DFT results

Formula, Symmetry, Functional, Density-of-states mass of the holes [mₑ], Holes' distance to the next band at their edge [eV], "Holes' least distance to the next band, among the states near their edge [eV]"
NbSbO4Cl2, Pm, r²SCAN+rVV10, 2.92, 0.28, 0.22